Calculated properties

Task: estimate the r2SCAN meta-GGA result for P at the Σ13 (431)[-111] symmetric tilt grain boundary in bcc Mo (one solute atom per 1.01 nm²) (remark: this method missed its lab check).
Answer: segregation energy from a substitutional site in bulk Mo (negative if bound) (most stable site) -1.50 eV